Calculated properties

Compound, Symmetry, Theory, Result, expt.
HfTiCu, "P4/nmm, no. 129", r²SCAN, density 9.54 g cm⁻³; decomposition energy ΔEd (compound minus competing phases) 11 meV atom⁻¹; cohesive energy of the solid 5.10 eV per atom; electronic DOS g(EF) 0.47 per eV per atom, -
LaHfSbO6, "P312, no. 149", r²SCAN, density 6.84 g cm⁻³; decomposition energy ΔEd (compound minus competing phases) 37 meV atom⁻¹; cohesive energy of the solid 6.27 eV per atom, -
CuSbSe, C2/m, r2SCAN+rVV10, density 5.91 g cm⁻³; decomposition energy ΔEd (compound minus competing phases) 122 meV atom⁻¹; cohesive energy of the solid 3.25 eV per atom, -
Ga4O2(BO4)(BO3), Pmn21, r²SCAN, density 4.40 g cm⁻³; decomposition energy ΔEd (compound minus competing phases) 118 meV atom⁻¹; cohesive energy of the solid 5.43 eV per atom, -
MnIn17Mo3O36, "P1, no. 1", r²SCAN, density 6.85 g cm⁻³; decomposition energy ΔEd (compound minus competing phases) 37 meV atom⁻¹; cohesive energy of the solid 4.75 eV per atom, -
Sr23YZr4O32, "Cmmm, no. 65", r2SCAN0, density 4.83 g cm⁻³; decomposition energy ΔEd (compound minus competing phases) 48 meV atom⁻¹, -
CsYSe4, "P4/nbm, no. 125", r²SCAN, density 4.99 g cm⁻³; decomposition energy ΔEd (compound minus competing phases) 5 meV atom⁻¹; cohesive energy of the solid 3.85 eV per atom, -
Ca5Al2Bi6, "Pbam, no. 55", r2SCAN+rVV10, density 6.31 g cm⁻³; decomposition energy ΔEd (compound minus competing phases) -7 meV atom⁻¹; cohesive energy of the solid 3.36 eV per atom; electronic DOS g(EF) 0.18 per eV per atom, -
Co3Si, P63/mmc, r²SCAN, density 8.05 g cm⁻³; decomposition energy ΔEd (compound minus competing phases) 98 meV atom⁻¹; cohesive energy of the solid 4.83 eV per atom; electronic DOS g(EF) 0.55 per eV per atom, -
Hf7SiO16, "P1, no. 1", SCAN, density 9.57 g cm⁻³, -
rock-salt ScN, Fm-3m, r²SCAN, density 4.30 g cm⁻³; cohesive energy of the solid 6.58 eV per atom, "density = 4.2 g/cm³, cohesive energy = 6.7 eV per atom (rock-salt)"
Gd2Hg, "I4/mmm, no. 139", r²SCAN, density 9.98 g cm⁻³; decomposition energy ΔEd (compound minus competing phases) -49 meV atom⁻¹; cohesive energy of the solid 3.25 eV per atom; electronic DOS g(EF) 0.59 per eV per atom, -